DFT (r2SCAN) run on amorphous In-Ga-Zn-O (In:Ga:Zn = 2:1:2), O atom (bonded to 2 In, 1 Ga and 1 Zn; 3.12 Å from the defect) at interstitial H (charge +1; as a hydroxyl; nearest metals In at 2.5 Å, Ga at 2.7 Å, In at 2.7 Å, In at 2.9 Å and Ga at 2.9 Å) (remark: not checked against measurements; a learned potential made the glass; without the cell's charged background, about 0.2 eV higher per unit of positive charge; with the core hole its sign may differ) finished: O 1s XPS binding energy shift (initial-state approximation) referenced to the mean of all O sites in the defect-free film = 0.68 eV, defect-induced initial-state shift in the O 1s binding energy of the same atom = 0.32 eV
DFT (r2SCAN) run on amorphous InGaZnO4, O atom (bonded to 2 In and 1 Ga; 2.81 Å from the defect) at an O vacancy (charge 0; the missing O was bonded to 1 In, 2 Ga and 1 Zn; nearest metals Ga at 1.5 Å, Ga at 1.7 Å, Zn at 2.2 Å, In at 2.4 Å and Ga at 3.5 Å) (remark: not checked against measurements; a learned potential made the glass; with the core hole its sign may differ) finished: O 1s XPS binding energy shift (initial-state approximation) referenced to the mean of all O sites in the defect-free film = -0.20 eV, defect-induced initial-state shift in the O 1s binding energy of the same atom = -0.05 eV
DFT (r2SCAN) run on amorphous indium-zinc oxide (5:1 In:Zn), O atom (bonded to 3 In; 2.99 Å from the defect) at interstitial H (charge -1; as a hydroxyl; nearest metals In at 2.5 Å, In at 2.6 Å, In at 2.6 Å, In at 2.7 Å and In at 3.0 Å) (remark: not checked against measurements; a learned potential made the glass; it may ionize in a larger cell; metals trap two of the electrons, and in HSE06 such forms are almost never as stable as charge +1; includes a lasting rearrangement of the glass; without the cell's charged background, about 0.2 eV higher per unit of positive charge; with the core hole its sign may differ) finished: O 1s XPS binding energy shift (initial-state approximation) referenced to the mean of all O sites in the defect-free film = 0.01 eV, defect-induced initial-state shift in the O 1s binding energy of the same atom = -0.02 eV
DFT (r2SCAN) run on amorphous indium-zinc oxide (1:3 In:Zn), O atom (bonded to 4 Zn; 3.29 Å from the defect) at an O vacancy holding two H (charge +2; as one H on metal and a hydroxyl; the missing O was bonded to 1 In and 3 Zn; nearest metals Zn at 1.9 Å, Zn at 1.9 Å, In at 2.4 Å, Zn at 2.5 Å and Zn at 3.0 Å) (remark: not checked against measurements; a learned potential made the glass; without the cell's charged background, about 0.2 eV higher per unit of positive charge; with the core hole its sign may differ) finished: O 1s XPS binding energy shift (initial-state approximation) referenced to the mean of all O sites in the defect-free film = 0.38 eV, defect-induced initial-state shift in the O 1s binding energy of the same atom = 0.11 eV
DFT (r2SCAN) run on amorphous Ga-Zn oxide (Ga:Zn = 2:1), O atom (bonded to 2 Ga and 1 Zn; 3.31 Å from the defect) at an O vacancy holding two H (charge 0; as two H on metals; the missing O was bonded to 3 Ga; nearest metals Ga at 1.9 Å, Ga at 2.0 Å, Ga at 2.4 Å, Ga at 3.3 Å and Ga at 3.4 Å) (remark: not checked against measurements; a learned potential made the glass; with the core hole its sign may differ) finished: O 1s XPS binding energy shift (initial-state approximation) referenced to the mean of all O sites in the defect-free film = -0.59 eV, defect-induced initial-state shift in the O 1s binding energy of the same atom = -0.06 eV
DFT (r2SCAN) run on amorphous In-Ga-Zn-O (In:Ga:Zn = 4:1:1), O atom (bonded to 3 In and 1 Zn; 3.47 Å from the defect) at an O vacancy holding two H (charge +2; as one H on metal and a hydroxyl; the missing O was bonded to 3 In and 1 Ga; nearest metals In at 2.2 Å, In at 2.2 Å, In at 2.3 Å, Ga at 2.4 Å and In at 3.1 Å) (remark: not checked against measurements; a learned potential made the glass; without the cell's charged background, about 0.2 eV higher per unit of positive charge; with the core hole its sign may differ) finished: O 1s XPS binding energy shift (initial-state approximation) referenced to the mean of all O sites in the defect-free film = 0.17 eV, defect-induced initial-state shift in the O 1s binding energy of the same atom = 0.06 eV
PBEsol on HSE06 geometries run on amorphous HfO2 on amorphous InGaZnO4, model's only O atom bonded to three In and one Hf in the amorphous InGaZnO4 in a stack (remark: atoms' shifts narrowly missed their lab check; one small model of the interface) finished: O 1s binding energy shift without final-state screening, with zero at the mean line inside the amorphous InGaZnO4 film = -0.25 eV
DFT (r2SCAN) run on amorphous indium-gallium oxide (1:1 In:Ga), O atom (bonded to 1 In and 2 Ga; 3.87 Å from the defect) at an O vacancy holding one H (charge +1; as H on metal; the missing O was bonded to 3 In; nearest metals In at 2.0 Å, In at 2.1 Å, In at 2.5 Å, Ga at 3.2 Å and In at 3.5 Å) (remark: not checked against measurements; a learned potential made the glass; without the cell's charged background, about 0.2 eV higher per unit of positive charge; with the core hole its sign may differ) finished: O 1s XPS binding energy shift (initial-state approximation) referenced to the mean of all O sites in the defect-free film = 0.11 eV, defect-induced initial-state shift in the O 1s binding energy of the same atom = 0.22 eV
DFT (r2SCAN) run on amorphous In-Ga-Zn-O (In:Ga:Zn = 1:2:1), O atom (bonded to 1 In and 2 Ga; 3.98 Å from the defect) at an O vacancy (charge 0; the missing O was bonded to 1 Ga and 3 Zn; nearest metals Zn at 1.5 Å, Zn at 1.6 Å, Zn at 1.6 Å, Ga at 2.7 Å and In at 3.5 Å) (remark: not checked against measurements; a learned potential made the glass; with the core hole its sign may differ) finished: O 1s XPS binding energy shift (initial-state approximation) referenced to the mean of all O sites in the defect-free film = -0.11 eV, defect-induced initial-state shift in the O 1s binding energy of the same atom = 0.09 eV
DFT (r2SCAN) run on amorphous In-Ga-Zn-O (In:Ga:Zn = 3:2:1), O atom (bonded to 1 In and 2 Ga; 2.69 Å from the defect) at an O vacancy (charge 0; the missing O was bonded to 2 In and 1 Ga; nearest metals In at 1.7 Å, In at 1.8 Å, Ga at 2.4 Å, In at 3.0 Å and Ga at 3.4 Å) (remark: not checked against measurements; a learned potential made the glass; with the core hole its sign may differ) finished: O 1s XPS binding energy shift (initial-state approximation) referenced to the mean of all O sites in the defect-free film = 0.36 eV, defect-induced initial-state shift in the O 1s binding energy of the same atom = 0.22 eV
DFT (r2SCAN) run on amorphous In-Ga-Zn-O (In:Ga:Zn = 3:1:2), O atom (bonded to 1 In and 2 Ga; to 1 In and 3 Ga without the defect; 1.79 Å from the defect) at an O vacancy (charge +2; the missing O was bonded to 2 In and 1 Ga; nearest metals Ga at 2.4 Å, In at 2.6 Å, Ga at 3.2 Å, In at 3.3 Å and Zn at 3.4 Å) (remark: not checked against measurements; a learned potential made the glass; without the cell's charged background, about 0.2 eV higher per unit of positive charge; with the core hole its sign may differ) finished: O 1s XPS binding energy shift (initial-state approximation) referenced to the mean of all O sites in the defect-free film = -0.02 eV, defect-induced initial-state shift in the O 1s binding energy of the same atom = 0.32 eV
DFT (r2SCAN) run on amorphous In-Ga-Zn-O (In:Ga:Zn = 4:2:3), O atom (bonded to 2 In and 1 Ga; 3.13 Å from the defect) at an O vacancy (charge 0; the missing O was bonded to 1 In, 1 Ga and 1 Zn; nearest metals Ga at 1.5 Å, Zn at 1.6 Å, In at 2.1 Å, In at 3.2 Å and In at 3.4 Å) (remark: not checked against measurements; a learned potential made the glass; with the core hole its sign may differ) finished: O 1s XPS binding energy shift (initial-state approximation) referenced to the mean of all O sites in the defect-free film = -0.11 eV, defect-induced initial-state shift in the O 1s binding energy of the same atom = 0.10 eV
DFT (r2SCAN) run on amorphous In-Ga-Zn-O (In:Ga:Zn = 5:1:3), O atom (neighbours In at 1.99 Å (which has 5 O), In at 2.04 Å (6 O), In at 2.11 Å (6 O)), defect-free, quenched sample 4 (remark: not checked against measurements; a learned potential made the glass) finished: O 1s XPS binding energy shift (initial-state approximation) referenced to the mean of all O sites in the defect-free film = -0.33 eV
DFT (r2SCAN) run on amorphous indium-zinc oxide (2:1 In:Zn), O atom (bonded to 3 In; 3.06 Å from the defect) at interstitial H (charge -1; as a hydroxyl; nearest metals In at 2.5 Å, In at 2.8 Å, In at 2.8 Å, In at 3.1 Å and In at 3.4 Å) (remark: not checked against measurements; a learned potential made the glass; metals trap two of the electrons, and in HSE06 such forms are almost never as stable as charge +1; includes a lasting rearrangement of the glass; without the cell's charged background, about 0.2 eV higher per unit of positive charge; with the core hole its sign may differ) finished: O 1s XPS binding energy shift (initial-state approximation) referenced to the mean of all O sites in the defect-free film = -0.20 eV, defect-induced initial-state shift in the O 1s binding energy of the same atom = 0.01 eV
DFT (r2SCAN) run on amorphous In-Ga-Zn oxide (In:Ga:Zn = 2:1:1), O atom (bonded to 1 In and 2 Ga; 4.00 Å from the defect) at an O vacancy holding two H (charge 0; as two H on metals; the missing O was bonded to 3 In and 1 Zn; nearest metals In at 2.0 Å, In at 2.2 Å, In at 2.3 Å, Zn at 3.1 Å and Ga at 3.6 Å) (remark: not checked against measurements; a learned potential made the glass; with the core hole its sign may differ) finished: O 1s XPS binding energy shift (initial-state approximation) referenced to the mean of all O sites in the defect-free film = 0.19 eV, defect-induced initial-state shift in the O 1s binding energy of the same atom = 0.00 eV
DFT (r2SCAN) run on amorphous In-Ga-Zn oxide (In:Ga:Zn = 2:1:3), O atom (bonded to 2 In, 1 Ga and 1 Zn; 3.08 Å from the defect) at interstitial H (charge -1; as a hydroxyl; nearest metals Zn at 2.4 Å, Ga at 2.5 Å, In at 2.7 Å, In at 2.7 Å and In at 2.7 Å) (remark: not checked against measurements; a learned potential made the glass; metals trap two of the electrons, and in HSE06 such forms are almost never as stable as charge +1; includes a lasting rearrangement of the glass; without the cell's charged background, about 0.2 eV higher per unit of positive charge; with the core hole its sign may differ) finished: O 1s XPS binding energy shift (initial-state approximation) referenced to the mean of all O sites in the defect-free film = 0.53 eV, defect-induced initial-state shift in the O 1s binding energy of the same atom = 0.09 eV